DFT results

r2SCAN meta-GGA predicts that a defect pair of fluorine at the oxygen position and sulfur at the oxygen position in beta-Ga2O3 (net charge +1, at the O lattice position having 3 Ga atoms 1.84 to 1.94 Å away) has a Bader charge on a single Ga atom at 2.1 Å from the defect centre of 1.93 e, a Bader charge on a single Ga atom at 2.5 Å from the defect centre of 2.00 e, a Bader charge on a single Ga atom at 2.6 Å from the defect centre of 1.77 e, an O Bader charge averaged over 3 atoms located 2.7 Å from the center of the defect of -1.30 e, a Bader charge on a single Ga atom at 2.8 Å from the defect centre of 1.90 e and a Bader charge on a single O atom at 2.9 Å from the defect centre of -1.29 e.

r²SCAN on r²SCAN+rVV10 geometries predicts that a Ga atom (bonded to 3 C, and to Si of the surface) of intact adsorbed GaEt3 on unpassivated silicon (100) in the p(2×2) tilted-dimer structure (coverage 0.85 × 10¹⁴ cm⁻²) (remark: at best metastable, as a reacted form is lower) has a ground-state Bader charge of Ga of 1.08 e, an atoms-in-molecules (AIM) charge on Ga with the core vacancy present and its charge counted of 1.21 e and an adsorbate's uptake of Bader electrons in response to core ionisation (overstates the charge transfer) of 0.46.

r²SCAN+rVV10 predicts that one Ga atom on free-standing monolayer 1T-SnS2 with two S vacancies, one in each face and as close as they can be (where it lands) has a QB(Ga) of 0.57 e, a shortest gallium–sulfur distance of 2.60 Å and a shortest gallium–tin distance of 3.01 Å.

r²SCAN on r²SCAN+rVV10 geometries predicts that a surface Ga atom (bonded to 4 O, and to Cl of the adsorbate; 1.0 Å below the adsorbate-free surface's top heavy atom) beside the adsorbed product of the step O-H* + TiCl4 → O-TiCl3* + HCl on amorphous InGaZnO4 with 6.9 OH per nm² (coverage 0.86 per nm²) (remark: one small patch, and a learned potential made the glass; the surface is metastable, as it has a lower form; the product may have lower forms) has a ground-state Bader charge of Ga of 1.89 e and an atoms-in-molecules (AIM) charge on Ga with the core vacancy present and its charge counted of 2.26 e.

r2SCAN meta-GGA gives arsenic at the gallium position in 3C-GaP (charge 0, atom: Ga with 4 P at 2.36 Å, 3.9 Å from the defect) a ground-state Bader charge of Ga of 0.80 e and a Bader charge difference Δq of Ga (defective minus pristine crystal) of 0.00 e.

r2SCAN meta-GGA predicts that tin at the arsenic position in zinc-blende GaAs (F-43m) (charge -1, atom: Ga with 3 As at 2.46 Å and 1 Sn at 2.53 Å, 2.5 Å from the defect) has a ground-state Bader charge of Ga of 0.47 e and a Bader charge difference Δq of Ga (defective minus pristine crystal) of -0.20 e.

DFT (PBEsol) gives cleavage through a sheet of Ga on Co sites in the (0001) plane of Co (P63/mmc) (4.78 Ga per nm² or 1 per 4 primitive cells of the plane, neutral cell, cut between atomic planes 1.98 Å apart, with Ga in the crystal before cleaving) a net Bader charge of gallium of 0.29 e, a closest Ga-Co contact of 2.457 Å, a μ(Ga) of 0.05 μ_B and an out-of-plane expansion at the sheet of 0.08 Å.

r²SCAN on r²SCAN+rVV10 geometries gives a surface Ga atom (bonded to 3 N and Cl; 2.1 Å below the surface's top heavy atom; one of 12 alike) of Cl-covered GaN(0001) (3 Cl per 4 topmost Ga) (remark: the slab has an unscreened polarization field) a ground-state Bader charge of Ga of 1.63 e, an atoms-in-molecules (AIM) charge on Ga with the core vacancy present and its charge counted of 1.92 e and an initial-state ΔBE(Ga 2p3/2) range across like atoms (max − min) of 0.59 eV.

r²SCAN on r²SCAN+rVV10 geometries gives a Ga atom (bonded to 3 C, and to 2 Ni of the surface) of intact adsorbed GaMe3 on bare (010) surface of NiSi (space group Pnma, b < a and b < c) (coverage 0.89 × 10¹⁴ cm⁻²) (remark: the thin slab distorts; the surface is metastable, as it has a lower form; at best metastable, as a reacted form is lower) a ground-state Bader charge of Ga of 1.08 e, an atoms-in-molecules (AIM) charge on Ga with the core vacancy present and its charge counted of 1.16 e and an adsorbate's uptake of Bader electrons in response to core ionisation (overstates the charge transfer) of 0.74.

r2SCAN meta-GGA gives a defect pair of gallium at the aluminum position and the oxygen vacancy in alpha-Al2O3 (R-3c) (charge +2, atom: Ga with 5 O at 1.82 to 2.06 Å, part of the defect) a ground-state Bader charge of Ga of 1.92 e.

r2SCAN meta-GGA gives Ga substituting for Si at the (0001) single Shockley-type stacking fault, (4,2) in Zhdanov notation, in hexagonal SiC (P6_3mc) (6H polytype, Zhdanov notation read towards the Si face, charge state -1) a Bader charge of Ga at the site nearest the fault plane of 1.32 e, a nearest-neighbor distance of Ga on the site nearest the fault plane of 1.993 Å, a net atomic charge of Ga from Bader analysis, far from the fault of 1.31 e and a Ga nearest-neighbour distance far from the fault plane of 1.996 Å.

r2SCAN meta-GGA gives an extra Ga atom in amorphous Si3N4 (charge +1, mean over cells) (remark: a learned potential made the glass; an electronic state is unsure) a Ga Bader charge, transition-state configuration of migration of 1.03 e, a saddle-point net spin moment for migration of 0 μ_B, a closest-atom distance from Ga in the transition-state configuration for migration of 1.89 Å and a saddle-point strain energy of the amorphous network during migration of 5.05 eV.